First-principles data

WC predicts that a sheet of ZrS2 (+1.5% uniaxial strain along a shortest lattice vector) has a lowest optical-branch frequency at the BZ center (negative for an imaginary mode) of 150.7 1/cm.

CHGNet 0.3.0+D3(BJ) (machine-learned potential) gives InGaP2 in P3m1 a lowest optical-branch frequency at the BZ center (negative for an imaginary mode) of 26.48 1/cm.